formula  symmetry  case  functional  remark  result
1T-NbS2  P-3m1  -  DFT (LDA)  -  N(E) within ~0.2 eV of E_F 0.520 states/eV per atom; Fermi-surface average of v_F 5.066 10⁵ m/s; total energy with respect to the P63/mmc structure 26.28 meV atom⁻¹
Ca6Y2O  Fm-3m  -  DFT (r2SCAN)  -  ΔE_f -0.5 eV/atom
CuEuSF  P4/nmm  -  DFT (r2SCAN)  doubtful: it includes the strain energy of another functional's geometry  ΔE_f -2.3 eV/atom
KYIn2Cl6  R3  +4.5% shear strain between [1-100] and [0001]  SCAN  doubtful  average electron effective mass 0.96 m_e
C15 Ni2Pu  Fd-3m  -  DFT (LDA)  -  ΔE_f -0.4 eV/atom
PbHfSn2O6  P4mm  -  mBJ  doubtful  orientationally averaged effective hole mass (harmonic average) 0.866 m_e
PdPtSi2  P21/m  -  MACE-MPA-0 (machine-learned potential)  -  incompressibility 164 GPa
Ag3Co4Ir  P3m1  -  DFT (r2SCAN)  -  net magnetic moment μ 1.0 μ_B/atom
C24H16N2  P21/c  -  r²SCAN+D3(BJ)  -  computed E_g (direct) 1.861 eV
NiPdPtFe5  Amm2  +1% biaxial (001) strain at constant perpendicular cell length  DFT-PBEsol  -  N(E) within ~0.2 eV of E_F 0.889 states/eV per atom; near-E_F spin polarization -53.43 %; highest spin magnetic moment among all atomic sites 2.702 Bohr magnetons; strain energy per atom 2.930 meV atom⁻¹; mean in-plane stress (negative in compression) 4.065 GPa
SrHOBr  C2/m  -  DFT (r2SCAN)  -  θ_D from elastic constants 207.1 K
MnCa2Br6  R-3  -  rev-vdW-DF2  -  incompressibility 17 GPa
Cr2InNaO8  C2/m  -  PBEsol+U  -  computed E_g (direct) 2.695 eV
Pb2Pt2La  P4/nmm  -  DFT (r2SCAN)  -  average volume per atom 25 Å³/atom
InCdBr3  Pnma  in the unit cell of MgInBr3  DFT (LDA)  -  average electron effective mass 0.64 m_e
Ag6TiY2  P6/mmm  -  MACE-MPA-0 (machine-learned potential)  -  average volume per atom 21 Å³/atom